According to DFT-HSE06, LiSr2SbTe (P63/mmc) has a calculated least direct gap of 2.48 eV and a calculated band gap with spin-orbit coupling of 1.46 eV.

According to DFT-r2SCAN, the titanium vanadium oxide TiVO4 (P4_2/m) has a formation energy of -2.90 eV per atom.

According to r2SCAN+rVV10, the scandium germanide ScGe2 (Cmcm) has a bulk modulus of 89 GPa.

According to r2SCAN+rVV10, MoZn4In8Sn3Sb16 (P-4m2) has a largest atomic moment of 1.60 μB, a magnetisation of 0.00 T and a lead of parallel spins over the best other order of -7 meV per magnetic atom.

According to DFT-r2SCAN, Ca2GaAl3O8 (Pm) has a density of 4.03 g/cm³, an energy above competing phases of 8 meV/atom and a cohesive energy of 6.00 eV/atom.

According to DFT-r2SCAN, CaZr8Mo4Sn3B20 (R-3m) has a formation energy of -0.81 eV per atom.

At the DFT-HSE06 level, HfZr2O6 (P21/c) shows a calculated band gap of 5.28 eV.

At the DFT-r2SCAN level, the ordered Sn0.875Ge0.125O2(100) surface (Immm) shows a surface energy of 1.24 J/m².

At the DFT-HSE06 level, NiAs2O6 (P-31m) shows a calculated band gap of 4.83 eV.

At the DD-RSH-CAM with spin-orbit coupling level, the osmium zirconium silicide Os2ZrSi (Fm-3m) shows a calculated band gap of 0.64 eV.

At the DFT-r2SCAN level, the defect chalcopyrite HgAl2S4(114) surface shows a surface energy of 0.64 J/m².

According to DFT-r2SCAN, the tantalum molybdenum gallium boride TaMoGaB2 (Pmmn) has a density of 10.67 g/cm³, a cohesive energy of 6.31 eV/atom and a states at Fermi level of 0.209 per eV per atom.

According to DFT-r2SCAN, Hf4Ta2InPbB8 (P3m1) has a volume of 12.9 Å³ per atom.

According to DFT-r2SCAN, the (10-12) surface plane of calcium magnesium oxide Ca2MgO3 (P-3m1) has a surface energy of 0.76 J/m².

At the DFT-r2SCAN level, RbLa2Ti2TaO10 (P2_1/c) shows a volume of 14.4 Å³ per atom.

According to DFT-r2SCAN, the cadmium iodide Cd2I3 (P-3m1) has an electronic permittivity by r2SCAN of 4.94.